Q: What does r2SCAN give for TiVAl (C2/m)?
A: The electrons per atom (filled shells, Ti 3d) is 2.9, the band centre from the Fermi level (filled shells, Ti 3d) is -1.56 eV, the electrons per atom (filled shells, V 3d) is 3.9, the band centre from the Fermi level (filled shells, V 3d) is -1.63 eV, the electrons per atom (filled shells, Al 3p) is 2.6 and the band centre from the Fermi level (filled shells, Al 3p) is -2.82 eV.

Q: What does r2SCAN give for Pd5ZnIn4 intermetallic (P4/mmm)?
A: The electrons per atom (filled shells, In 5p) is 2.1 and the band centre from the Fermi level (filled shells, In 5p) is -3.94 eV.

Q: What does r2SCAN give for zirconium manganese germanide (ZrMnGe2) (P4/nmm)?
A: The electrons per atom (filled shells, Ge 4p) is 3.0 and the band centre from the Fermi level (filled shells, Ge 4p) is -3.29 eV.

Task: estimate the r2SCAN result for Ra2InO3F (P4/nmm).
Answer: electrons per atom (filled shells, F 2p) 5.8 and band centre from the valence band top (filled shells, F 2p) -3.88 eV

Q: What does r2SCAN give for Y2Al3Sn4 (Cmce)?
A: The electrons per atom (filled shells, Y 4d) is 2.1, the band centre from the Fermi level (filled shells, Y 4d) is -2.66 eV, the electrons per atom (filled shells, Al 3p) is 2.0, the band centre from the Fermi level (filled shells, Al 3p) is -4.53 eV, the electrons per atom (filled shells, Sn 5s) is 1.3 and the band centre from the Fermi level (filled shells, Sn 5s) is -7.67 eV.

Q: What does r2SCAN give for ZrTa6Sn6 intermetallic (P6/mmm)?
A: The electrons per atom (filled shells, Zr 4d) is 3.0, the band centre from the Fermi level (filled shells, Zr 4d) is -2.06 eV, the electrons per atom (filled shells, Ta 5d) is 4.1, the band centre from the Fermi level (filled shells, Ta 5d) is -2.58 eV, the electrons per atom (filled shells, Sn 5s) is 1.3 and the band centre from the Fermi level (filled shells, Sn 5s) is -8.27 eV.

Task: estimate the r2SCAN+U+rVV10 result for manganese plutonium chloride (MnPuCl6) (C2/m).
Answer: electrons per atom (filled shells, Mn 3d) 5.2, band centre from the valence band top (filled shells, Mn 3d) -2.88 eV, electrons per atom (filled shells, Pu 6d) 2.2, electrons per atom (filled shells, Pu 5f) 4.9, band centre from the valence band top (filled shells, Pu 5f) -1.36 eV and electrons per atom (filled shells, Cl 3p) 5.4

Task: estimate the r2SCAN+rVV10 result for strontium scandium gallium selenide (Sr2ScGaSe5) (Cmc21).
Answer: electrons per atom (filled shells, Sc 3d) 1.6, electrons per atom (filled shells, Ga 4s) 1.0, band centre from the valence band top (filled shells, Ga 4s) -7.18 eV, electrons per atom (filled shells, Ga 4p) 1.8, electrons per atom (filled shells, Se 4p) 4.9 and band centre from the valence band top (filled shells, Se 4p) -1.91 eV

Q: What does r2SCAN+rVV10 give for K3NbBr2Cl6 (C2/m)?
A: The electrons per atom (filled shells, K 3p) is 6.0, the band centre from the valence band top (filled shells, K 3p) is -12.17 eV, the electrons per atom (filled shells, Nb 4d) is 3.4, the electrons per atom (filled shells, Br 4p) is 5.8, the band centre from the valence band top (filled shells, Br 4p) is -0.30 eV and the electrons per atom (filled shells, Cl 3p) is 5.4.

Q: What does r2SCAN give for AuRh(SO4)2 (C2/m)?
A: The electrons per atom (filled shells, O 2p) is 4.9 and the band centre from the valence band top (filled shells, O 2p) is -4.88 eV.

Task: estimate the r2SCAN+U result for chromium tantalate (C2/m).
Answer: electrons per atom (filled shells, Cr 3d) 4.0, band centre from the valence band top (filled shells, Cr 3d) -2.42 eV, electrons per atom (filled shells, Ta 5d) 2.4, band centre from the valence band top (filled shells, Ta 5d) -4.77 eV, electrons per atom (filled shells, O 2p) 4.9 and band centre from the valence band top (filled shells, O 2p) -3.71 eV

Q: What does r2SCAN give for Bi2CdNpO8 (Cmmm)?
A: The electrons per atom (filled shells, Np 6d) is 1.6, the band centre from the Fermi level (filled shells, Np 6d) is -4.39 eV, the electrons per atom (filled shells, Np 5f) is 3.6, the band centre from the Fermi level (filled shells, Np 5f) is -2.23 eV, the electrons per atom (filled shells, O 2p) is 4.8 and the band centre from the Fermi level (filled shells, O 2p) is -3.29 eV.

Task: estimate the r2SCAN result for La4SnGeO (Cmcm).
Answer: electrons per atom (filled shells, Sn 5p) 3.1, band centre from the Fermi level (filled shells, Sn 5p) -1.59 eV, electrons per atom (filled shells, Ge 4s) 1.4, band centre from the Fermi level (filled shells, Ge 4s) -7.74 eV, electrons per atom (filled shells, Ge 4p) 3.1 and band centre from the Fermi level (filled shells, Ge 4p) -1.57 eV

Task: estimate the r2SCAN result for iron nickel phosphide (FeNi3P2) (Ibam).
Answer: electrons per atom (filled shells, Fe 3d) 7.1, band centre from the Fermi level (filled shells, Fe 3d) -2.15 eV, electrons per atom (filled shells, Ni 3d) 8.9, band centre from the Fermi level (filled shells, Ni 3d) -2.32 eV, electrons per atom (filled shells, P 3p) 3.7 and band centre from the Fermi level (filled shells, P 3p) -5.63 eV

Q: What does r2SCAN give for Zr3Co2AuAl3 (P-62m)?
A: The electrons per atom (filled shells, Zr 4d) is 3.1, the band centre from the Fermi level (filled shells, Zr 4d) is -2.23 eV, the electrons per atom (filled shells, Co 3d) is 7.8, the band centre from the Fermi level (filled shells, Co 3d) is -2.12 eV, the electrons per atom (filled shells, Au 5d) is 9.5 and the band centre from the Fermi level (filled shells, Au 5d) is -6.36 eV.

Task: estimate the r2SCAN result for Ca3Pd7Al2 intermetallic (R-3m).
Answer: electrons per atom (filled shells, Pd 4d) 9.5, band centre from the Fermi level (filled shells, Pd 4d) -3.13 eV, electrons per atom (filled shells, Al 3p) 2.2 and band centre from the Fermi level (filled shells, Al 3p) -3.66 eV

Task: estimate the r2SCAN result for Y2Pt3ZnAl4 (P-4m2).
Answer: electrons per atom (filled shells, Al 3p) 2.4 and band centre from the Fermi level (filled shells, Al 3p) -3.30 eV

Task: estimate the r2SCAN result for cesium osmium iridium phosphide (CsOsIrP2) (I-4m2).
Answer: electrons per atom (filled shells, P 3p) 3.6 and band centre from the Fermi level (filled shells, P 3p) -4.40 eV

Q: What does r2SCAN give for Y3MgRh8 (R3m)?
A: The electrons per atom (filled shells, Y 4d) is 2.0, the band centre from the Fermi level (filled shells, Y 4d) is -2.56 eV, the electrons per atom (filled shells, Rh 4d) is 8.3 and the band centre from the Fermi level (filled shells, Rh 4d) is -2.55 eV.

Task: estimate the r2SCAN result for Cs2LiIr(CN)6 (Fm-3m).
Answer: electrons per atom (filled shells, N 2p) 3.6 and band centre from the valence band top (filled shells, N 2p) -2.10 eV

Task: estimate the r2SCAN+U result for zinc cobalt aluminum oxide (Zn3CoAl8O16) (P-4m2).
Answer: electrons per atom (filled shells, O 2p) 5.2 and band centre from the valence band top (filled shells, O 2p) -3.43 eV

Q: What does r2SCAN give for Ca4ScS5 (I4/mmm)?
A: The electrons per atom (filled shells, Sc 3d) is 1.8, the electrons per atom (filled shells, S 3p) is 5.3 and the band centre from the Fermi level (filled shells, S 3p) is -4.51 eV.

Q: What does r2SCAN give for EuCu2SiS4 (I-42m)?
A: The electrons per atom (filled shells, S 3p) is 4.7 and the band centre from the valence band top (filled shells, S 3p) is -4.98 eV.

Task: estimate the r2SCAN+rVV10 result for francium silver americium bromide (Fr2AgAmBr6) (Fm-3m).
Answer: electrons per atom (filled shells, Ag 4d) 9.9, band centre from the valence band top (filled shells, Ag 4d) -2.54 eV, electrons per atom (filled shells, Am 6d) 2.0, electrons per atom (filled shells, Am 5f) 6.3, band centre from the valence band top (filled shells, Am 5f) -0.85 eV and electrons per atom (filled shells, Br 4p) 5.5

Q: What does r2SCAN+U+rVV10 give for CsKFe2Cl8 (C2/m)?
A: The electrons per atom (filled shells, Cl 3p) is 5.6 and the band centre from the valence band top (filled shells, Cl 3p) is -1.31 eV.

Task: estimate the r2SCAN result for lanthanum tin germanide (La8Sn2Ge) (C2/m).
Answer: electrons per atom (filled shells, Sn 5p) 2.8, band centre from the Fermi level (filled shells, Sn 5p) -2.00 eV, electrons per atom (filled shells, Ge 4s) 1.3, band centre from the Fermi level (filled shells, Ge 4s) -8.18 eV, electrons per atom (filled shells, Ge 4p) 2.8 and band centre from the Fermi level (filled shells, Ge 4p) -2.11 eV

Q: What does r2SCAN give for iron distannide (C2/m)?
A: The electrons per atom (filled shells, Fe 3d) is 6.8, the band centre from the Fermi level (filled shells, Fe 3d) is -2.56 eV, the electrons per atom (filled shells, Sn 5s) is 1.6, the band centre from the Fermi level (filled shells, Sn 5s) is -7.04 eV, the electrons per atom (filled shells, Sn 5p) is 2.6 and the band centre from the Fermi level (filled shells, Sn 5p) is -3.23 eV.

Task: estimate the r2SCAN result for chromium manganese ruthenium silicide (CrMnRuSi) (F-43m).
Answer: electrons per atom (filled shells, Cr 3d) 5.2, band centre from the Fermi level (filled shells, Cr 3d) -2.45 eV, electrons per atom (filled shells, Mn 3d) 5.6, band centre from the Fermi level (filled shells, Mn 3d) -2.83 eV, electrons per atom (filled shells, Ru 4d) 7.5 and band centre from the Fermi level (filled shells, Ru 4d) -2.95 eV

Task: estimate the r2SCAN result for thulium zirconium antimonide (TmZrSb) (I4/mmm).
Answer: electrons per atom (filled shells, Sb 5p) 3.7 and band centre from the Fermi level (filled shells, Sb 5p) -3.39 eV

Q: What does r2SCAN give for HfNbMo2 intermetallic (P4/mmm)?
A: The electrons per atom (filled shells, Hf 5d) is 3.0, the band centre from the Fermi level (filled shells, Hf 5d) is -1.72 eV, the electrons per atom (filled shells, Nb 4d) is 4.2, the band centre from the Fermi level (filled shells, Nb 4d) is -2.00 eV, the electrons per atom (filled shells, Mo 4d) is 5.3 and the band centre from the Fermi level (filled shells, Mo 4d) is -1.73 eV.

Q: What does r2SCAN+U give for TlFe(CO3)2 (R-3)?
A: The electrons per atom (filled shells, C 2p) is 1.4, the band centre from the valence band top (filled shells, C 2p) is -6.31 eV, the electrons per atom (filled shells, O 2p) is 4.8 and the band centre from the valence band top (filled shells, O 2p) is -3.48 eV.

Task: estimate the r2SCAN result for TiNb2Sn intermetallic (P42/mmc).
Answer: electrons per atom (filled shells, Ti 3d) 2.9, band centre from the Fermi level (filled shells, Ti 3d) -1.25 eV, electrons per atom (filled shells, Nb 4d) 4.4, band centre from the Fermi level (filled shells, Nb 4d) -1.80 eV, electrons per atom (filled shells, Sn 5s) 1.2 and band centre from the Fermi level (filled shells, Sn 5s) -8.31 eV